DFT results

Crystal & Symmetry & System & Functional & Remark & Result \\
\hline
bond scission of adsorbed CH2C(CH)OH that gives CH2C(CH)O* and H* on ruthenium (10-15) & - & - & optB88-vdW//rev-vdW-DF2 & not checked against measurements & reaction energy (each species adsorbed separately) -0.76 eV \\
W at the Σ3 (111)[1-10] symmetric tilt grain boundary in bcc Mo & - & 1.45 solute atoms per nm² & PBEsol & the same calculation in r2SCAN missed its lab check; the solute's site lies off the boundary plane & segregation energy from its most stable site in bulk Mo (negative if bound) (most stable site) 0.00 eV \\
(10-14) facet of CoCl2 & - & reaction Co(CH3)* + Cl* → Co vacancy + CoCl(CH3)(g) at a top Co atom (originally bonded to 5 Cl), 1.49 nm² surface cell & r2SCAN+rVV10 & not checked against measurements; another spin state is close in energy & desorption energy of the etch product 2.27 eV \\
α-cristobalite SiO2(101) with 4.9 single Si-OH groups per nm² & - & reaction OH* + MeSO3H → O3SMe* + H2O (surface group's replacement), 1.63 nm² surface cell & transition-state theory on ωB97M-V//r2SCAN+rVV10 & not checked against measurements & log10 of the rate constant of crossing the barrier in s⁻¹ (from the adsorbed state, 400 °C) 5.6 \\
monoclinic ZrO2 & P21/c & Cl on O's site next to interstitial O, charge +1, on the O site with 3 Zr at 2.05 to 2.16 Å, atom: Zr with 6 O at 2.03 to 2.32 Å and 1 Cl at 2.45 Å, 2.5 Å from the defect & r2SCAN & - & Bader charge of Zr (ground state) 2.61 e; change in the Bader charge of Zr (from the perfect crystal) -0.05 e \\
Si(100)-(2×1) saturated with coadsorbed NH2 and H (one of each per dimer, NH2 in a same-side arrangement along the row) & - & etch step (*Si)2(*SiH)Si(NH2) + H2O(g) + H2O(g) → (*Si)(*SiH)Si(NH2)(OH) + *SiH + H2O(g) (H2O breaking the Si-Si back bond, with a second H2O as the proton's relay), 1.18 nm² surface cell & HSE06-D3(BJ)//r2SCAN+rVV10 & not checked against measurements & co-adsorption energy of both molecules before reaction (negative if bound) -1.10 eV; reaction energy (from the separated reactants to the separated products) -0.23 eV; reaction energy (from the separated reactants to the separated products, at the best site found) -0.33 eV; reaction energy (from the separated reactants to the adsorbed products, before desorption) -0.69 eV; desorption energy of the gaseous product 0.47 eV \\
amorphous InGaZnO4 & - & O atom (bonded to 4 In; 3.65 Å from the defect) at interstitial H (charge +1; as a hydroxyl; nearest metals Zn at 2.4 Å, In at 2.7 Å, In at 2.9 Å, Zn at 2.9 Å and In at 2.9 Å) & LAK on r2SCAN geometries & such values missed their lab check; a learned potential made the glass; includes a lasting rearrangement of the glass; the sign means little, as η is near 1 & quadrupole coupling C_Q of ¹⁷O 2.30 MHz \\
[HfF3(H2O)5]⁺(aq) & - & dodecahedral geometry, singlet state & ωB97M-V/SMD//B3LYP-D4 with no outer waters & a structure keeps a stray imaginary mode & HOMO energy -12.275 eV; LUMO energy (may be a diffuse state) 0.515 eV; continuum solvation energy -367.4 kJ/mol; dipole moment (about the center of mass) 8.19 D \\
clean TiN(100) & - & reaction Hf(NMe2)4 → C8H23HfN4* + H* (by C-H scission, on the surface's metal atoms; Hf(NMe2)4 = tetrakis(dimethylamido)hafnium) at a full inhibitor layer of butanethiol (bound by BuSH → C4H9S* + ½ H2; 5.6 per nm²), less one molecule per cell,, 1.78 nm² supercell & r2SCAN+rVV10 & not checked against measurements; from a constrained structure, not a true saddle; the reference layer relaxed to a lower form & transition-state energy (relative to the separated reactants) 2.76 eV; shift of the transition-state energy by the inhibitor (inhibited less uninhibited surface, each at its best site) 4.83 eV \\
beta-silicon nitride & - & Hf dopant on a Si site (HfSi), neutral defects, 1 × 10²⁰ cm⁻³, 300 K, RTA & HSE06 (partly with r2SCAN force constants) + T-matrix and Boltzmann transport & the same calculation in r2SCAN missed its lab check; this method makes the pure crystal's conductivity far too high & phonon frequency (below which 50% of the heat is carried) 5.9 THz; phonon mean free path (below which 50% of the heat is carried) 36 nm \\
monoclinic Hf0.5Zr0.5O2 (P21/c) missing 3.12% of its O atoms, with the resulting vacancies uncompensated & - & +2% biaxial strain relative to the polar phase's (001) plane, lowest-energy orientation for this phase, one Hf16Zr16O62 SQS cell & LDA & not checked against measurements & mean static permittivity (at fixed strain) 18.8; static permittivity normal to the film (at fixed strain, with its long axis in the film's plane and its twofold axis in the film's plane) 21.9; mean optical permittivity 5.69; lowest principal static permittivity (at fixed strain) 15.7; middle principal static permittivity (at fixed strain) 18.9; highest principal static permittivity (at fixed strain) 21.9 \\
slab model of the orthorhombic Pca21 HfO2 (001) surface (free-standing, 6 cation layers) & - & c as the polar axis, biaxial strain of -3%, OH⁻/H⁺ adsorbed on the positive/negative polar surfaces, 1 each per 25 Å² & HSE06 on r2SCAN+rVV10 geometries & not checked against measurements; rough, as the bare film leaves this phase & energy change from the bare film (per pair of charges put on the faces, taking up H2O, negative if favorable) -0.454 eV \\